First-principles data

GGA-PBEsol gives FeNiO3 [R-3] a magnetic moment of 0.00 μB per atom.

GGA-PBE gives Ca2MnSi3 [P6/mmm] a cell parameter a of 9.388 Å and a cell length c of 4.125 Å.

GGA-PBEsol gives OsRu3As8 [C2/m] (remark: doubtful) an orientationally averaged effective hole mass (harmonic average) of 0.305 m_e.

r²SCAN predicts that Al2PAs [P3m1] (+2% biaxial strain in the (0001) plane) has a lowest optical-branch frequency at the BZ center (negative for an imaginary mode) of 53.42 1/cm, a direction-averaged optical dielectric constant of 7.858 and an orientationally averaged refractive index in the long-wavelength limit of 2.803.

GGA-PBE gives TlAlH4 [I4/mcm] (+4.5% biaxial (001) strain at constant perpendicular cell length) an orientationally averaged effective hole mass (harmonic average) of 0.427 m_e, an E_strained − E_unstrained of 10.22 meV/atom and a half-trace of the in-plane stress tensor (compression negative) of 2.864 GPa.

GGA-PBEsol predicts that YGaAlN3 [Imm2] (at the lattice parameters of InGaAlN3) has an orientationally averaged effective hole mass (harmonic average) of 0.566 m_e.

PBE+U gives RbFeSnO4 [P31c] a magnetic moment of 0.00 μB per atom.

r²SCAN predicts that Pt2Co2SiGe3 [Pm] (remark: doubtful: it includes the strain energy of another functional's geometry) has a formation energy per atom of -0.35 eV atom⁻¹.

GGA-PBEsol predicts that InGa3Al2P2As4 [P1] (+1% uniaxial strain along [100]) has a cell parameter a of 6.996 Å, a lattice constant b of 6.934 Å, a cell length c of 6.919 Å, a volumetric mass density of 4.492 g/cm³, a mean distance to the closest neighbouring atom of 2.412 Å and a d_min(As–first shell) of 2.434 Å.

GGA-PBEsol predicts that Sr3Hf2ZrO9 [P4/mmm] (-1.5% biaxial strain in the (001) plane) has an effective mass of electrons of 0.48 m_e.

PBE+U predicts that Na2Li4V2O7 [C2] has a cell parameter a of 10.33 Å, a lattice constant b of 5.938 Å, a cell length c of 5.241 Å and a ∠(a, c) of the conventional cell of 111.0 degrees.

GGA-PBEsol predicts that W2N [P42/mnm] has a density of states within about 0.2 eV of the Fermi energy of 0.617 states/eV per atom.